r2SCAN with HSE06 band edges run on cuprite (Cu₂O), substitutional C impurity at the O site (remark: spin-orbit coupling matters here, and is left out; the carriers probably lie mostly on the host's atoms) finished: E(0/-1) - E_VBM = 1.27 eV, E_CBM - E(0/-1) = 0.77 eV
r2SCAN+rVV10 run on freestanding (112̄0)-oriented α-Al₂O₃ (corundum structure, R3̄c) film 6 cation layers thick, hkl in the 4.8 × 4.8 × 13.0 Å cell setting, 4 HF/36 Å² adsorbed on each face (remark: not checked against measurements) finished: average Bader charge per cation in cation layer 1 from each surface, both sides averaged = 2.53 e, average Bader charge per cation in cation layer 2 from each surface, both sides averaged = 2.52 e, average Bader charge per cation in cation layer 3 from each surface, both sides averaged = 2.52 e
rev-vdW-DF2//r2SCAN+rVV10 run on Si(100)-(2×1) with two Cl per dimer, one on each dimer atom, reaction Cl* + Si2H6 → H* + SiH2(SiH3)Cl, simulation cell cross-section 1.18 nm² (remark: not checked against measurements) finished: adsorbed-product state energy with respect to the isolated reactants = 0.01 eV, overall reaction energy, separated reactants to separated products = 0.02 eV, ΔE_des (gaseous product) = 0.00 eV
scalar-relativistic r2SCAN run on an isolated pair of neutral He and Kr atoms, lowest electronic state found, relative to the separate atoms (remark: this method missed its lab check on noble gases' repulsion below 80 eV) finished: interaction potential at an internuclear distance of 2.2 Å = 0.492 eV, interaction potential at an internuclear distance of 2.4 Å = 0.237 eV, interaction potential at an internuclear distance of 2.6 Å = 0.113 eV, interaction potential at an internuclear distance of 2.8 Å = 0.053 eV, interaction potential at an internuclear distance of 3 Å = 0.025 eV
r2SCAN + a Boltzmann size-effect model run on SrAu5 (P6/mmm), (10-10) top surface, current along [0001], single crystal with fully diffuse surfaces (remark: not checked against measurements; its bulk resistivity comes from a calculation that missed its lab check) finished: ρ_film (5 nm, 295 K) = 14.3 micro-ohm cm, ρ_film (10 nm, 295 K) = 11.4 micro-ohm cm, ρ_film (20 nm, 295 K) = 9.84 micro-ohm cm
vdW-DF2 run on ethanol vapor adsorbed on unpassivated Rh(111), molecular adsorption, coverage 1.01 nm⁻² finished: length of the shortest adsorbate-to-surface O-Rh bond = 2.38 Å
ωB97M-V//ωB97X-D3(BJ) run on dissociative electron ionisation of an isolated BFBr₂ molecule into BFBr⁺, atomic bromine and 2 outgoing electrons (remark: not checked against measurements) finished: 0 K thermochemical threshold energy = 11.89 eV
r2SCAN + harmonic transition-state theory run on TaN (P-62m), H migration by the interstitial mechanism, no tunneling, in the slowest direction, within the (001) plane (remark: not checked against measurements) finished: base-10 logarithm of the diffusivity D (m²/s) at 100 °C = -48.4, base-10 logarithm of the diffusivity D (m²/s) at 400 °C = -29.5, base-10 logarithm of the diffusivity D (m²/s) at 800 °C = -20.7, Arrhenius activation energy E_a of diffusion at 400 °C = 3.15 eV, log10 D_0 (D_0 in m²/s, T = 400 °C) = -5.9
transition-state theory on optB88-vdW//r2SCAN+rVV10 run on clean Co(0001) surface, reaction [C2H3O2]* + MoCl5 → Cl* + [C2H3O2]MoCl4* at a full inhibitor layer of acetic acid (bound by AcOH → C2H3O2* + ½ H2; 6.8 per nm²), surface cell area 1.47 nm², p = 10 Pa (remark: not checked against measurements; a chelated product may be lower; a product has no bond to the surface, and might desorb; an unconfirmed saddle; each molecule is taken to wait as the bound ion; the adsorbed precursor is ionized, so this holds only at about one per cell; the product can fall back, so it assumes a further step that takes 1 s; with estimated vibrations) finished: log10(r_net / s⁻¹) per site at 250 °C, competing reactions neglected = -6.2, log10(r_net / s⁻¹) per site at 400 °C, competing reactions neglected = -4.5, log10(r_net / s⁻¹) per site at 550 °C, competing reactions neglected = -4.0
rev-vdW-DF2 run on bare Mo(110) surface, ordered monolayer of the carboxylic acid C11H5F17O2 (R-COOH → RCOO* + ½ H2, R = 1H,1H,2H,2H-perfluorodecyl), Γ = 2.86 molecules nm⁻², 1/cell (remark: a carboxylate has bent over, and binds through its carbon too) finished: number of gauche defects in the chains = 0 per cell, ⟨N_bonds⟩ (molecule–surface) = 6 per molecule, mean d(O_mol–Mo_surf) = 2.17 Å, mean d(C_mol–Mo_surf) = 2.46 Å
r²SCAN run on AlN, substitutional Ca impurity at the Al site, in the q = -1 charge state finished: on-site force constant of Ca along the softest direction = 14.8 eV/Å², on-site IFC of Ca (intermediate axis) = 18.0 eV/Å², on-site force constant of Ca along the stiffest direction = 18.0 eV/Å²
r2SCAN+rVV10//rev-vdW-DF2 run on cyclo-C(CF₃)CHC(CF₃)OSiHO adsorbed on Ir(211) (remark: the same calculation in rev-vdW-DF2 missed its lab check) finished: formation energy with respect to gaseous HF, CH₄, H₂O, SiH₄ and H₂ = 4.91 eV
HSE06-D3(BJ)//r2SCAN+rVV10 run on methylated amorphous SiO2 (a model of SiOCH), with 2.8 Si-CH3 and 1.4 OH per nm², carrying the product of O-H* + MoOF4 → O-MoOF3* + HF, H2 adsorbed, 1.45 nm² cell (remark: not checked against measurements; one patch of a glass that a learned potential made; the reference surface relaxed to a lower form; the slab may have a lower form) finished: molecular adsorption energy, E(surface + molecule) − E(surface) − E(molecule) = -0.11 eV
HSE06 on r2SCAN geometries run on low-density non-crystalline InGaZnO₄ (mass density 5.53 g/cm³), In atom (with a share of the trapped electrons; neighbours O at 2.14, 2.21, 2.30 and 2.42 Å; nearest metal Zn at 2.61 Å; 4.13 Å from the defect) at an O vacancy holding one H (charge -1; as H on metal; the missing O was bonded to 1 Ga and 2 Zn; nearest metals Ga at 1.6 Å, Zn at 2.4 Å, Zn at 2.8 Å, Zn at 3.3 Å and Ga at 3.3 Å) (remark: such values missed their lab check, which had only other elements; a learned potential made the glass; metals trap two of the electrons, and in HSE06 such forms are almost never as stable as charge +1) finished: ¹¹⁵In quadrupolar coupling constant C_Q = -257 MHz, quadrupolar asymmetry parameter η_Q = 0.06
r2SCAN+rVV10 run on polar orthorhombic (Pca21) ZrO2 with Si on 3.12% of the cation sites and uncompensated vacancies on 1.56% of the O sites, stress-free, one quasi-random Zr31SiO63 cell, uniform polarization reversal with oxygen crossing the cation planes, through Pbcm finished: V/N_cation at the transition state = 32.87 Å³, computed E_gap (at the transition state) = 1.34 eV
PW6B95-D3(BJ)//ωB97X-D3(BJ) run on product complex (PC) for the ligand exchange MoOF₄(g) + SiH₂Cl₂(g) → MoOClF₃(g) + SiH₂ClF(g), total electron spin 0 (remark: not checked against measurements) finished: 298 K enthalpy referenced to the isolated reactants = -58.8 kJ/mol
harmonic transition-state theory on r2SCAN+rVV10//rev-vdW-DF2 run on the reaction COH* → OH* + C* on Si-terminated IrSi(011) (axes b < a < c) (remark: the same calculation in rev-vdW-DF2 missed its lab check on barriers) finished: lg(k_fwd/s⁻¹) at 200 °C = 2.3, lg(k_fwd/s⁻¹) at 300 °C = 4.1, lg(k_fwd/s⁻¹) at 400 °C = 5.4, log10 of the reverse rate coefficient in s⁻¹ per surface site at 300 °C, for unit coverages of the reacting species = -1.7
rev-vdW-DF2 run on the sublimation Ga3(C6H14Sb)3(Me)6(s) → Ga3(C6H14Sb)3(Me)6(g) (C6H14Sb has SMILES C[CH](C)[Sb-][CH](C)C), molecular crystal, space group P21/c, 4 formula units per primitive cell (remark: this method missed its lab check on differences between like compounds; this functional's sublimation energies depend on the pseudopotentials) finished: electronic energy change on sublimation (no vibrational terms) = 160.0 kJ/mol, heat of sublimation at 298 K (approximated as static energy − 2RT) = 155.1 kJ/mol, static sublimation energy without molecular relaxation = 168.2 kJ/mol, molecular relaxation energy (gas-phase minimum minus isolated molecule at its crystal geometry) = -8.2 kJ/mol
ωB97X-D3(BJ) run on gaseous GaHEt2⁺, doublet, cation of: diethylhydridogallium finished: ZPE = 3.674 eV
r²SCAN run on a-In–Ga–Zn–O with cation ratio In:Ga:Zn = 1:1:2, O atom (bonded to 2 In and 2 Zn at 2.01 to 2.37 Å), defect-free, melt-quenched sample 2 (remark: such values missed their lab check; a learned potential made the glass) finished: C_Q (e²qQ/h) of ¹⁷O = -2.80 MHz, quadrupolar asymmetry parameter η_Q = 0.58
HSE06 run on rutile SnO₂ (P4₂/mnm), H interstitial defect, μ_i = μ_i(pure element) for every species (remark: not checked against measurements) finished: midgap formation energy = -1.26 eV, most stable charge state with the Fermi level at midgap = 1 e, formation energy at the VBM for charge state +1 = -2.69 eV
PBEsol on HSE06 geometries run on monoclinic HfO₂, substitutional Fe impurity at the Hf site, charge 0, spin 2, about C1 symmetry, nucleus: O with 3 Hf at 2.09 to 2.19 Å and 1 Fe at 2.26 Å, 2.26 Å from the atom with the most spin (remark: the ground state is unsure) finished: isotropic hyperfine parameter a for ¹⁷O = -10.8 MHz, anisotropic part b of the ¹⁷O hyperfine interaction (A∥ = a_iso + 2b) = -3.05 MHz, ¹⁷O quadrupole coupling constant = -1.41 MHz, ∫(ρ↑ − ρ↓) dV over the atom's Voronoi cell = 0.072 electrons
r²SCAN run on 4H-SiC, substitutional P impurity at the C site next to a substitutional F impurity at the C site, charge-state-specific ground-state geometry (remark: not checked against measurements) finished: relaxation volume ΔV_rel of the 0 charge state = 17.4 Å³, slope of the defect formation energy versus biaxial strain in the (001) plane (tensile positive) for charge state 0 = -176 meV/%, rate of change of the formation energy with uniaxial-stress tensile strain along [100], q = 0, lowest value over orientations = -178 meV/%, rate of change of the formation energy with uniaxial-stress tensile strain along [100], q = 0, highest value over orientations = 3 meV/%
PBEsol + Boltzmann transport with a constant mean free path run on ScPtZn (Cmcm), r2SCAN structure, axes a < c < b (remark: the same calculation in r2SCAN missed its lab check) finished: apparent charge-carrier density from the modulus of the mean Hall constant at 295 K = 40.0 ×10²² cm⁻³, Hall mobility per nanometre of carrier mean free path (T = 295 K) = 0.119 cm² V⁻¹ s⁻¹